DFT results

Within optB88-vdW, Al1 B4 Hf1 (Pmmm) (remark: doubtful: it includes the strain energy of another functional's geometry) is found to have a ΔH_mix relative to HfB2 (P6/mmm) and AlB2 (P6/mmm) of 87.46 meV atom⁻¹.